Calculated properties

Formula	Method	Remark	Energy barrier for Mn interstitial or interstitialcy migration along [001] [eV]	Energy barrier for Mn interstitial or interstitialcy migration along [14̄0] [eV]
Mn diffusion along the Σ17 (410)[001] symmetric tilt grain boundary in fcc Cu	RPBE	the same calculation in r2SCAN missed its lab check; may depend on the cell's width	0.71	1.53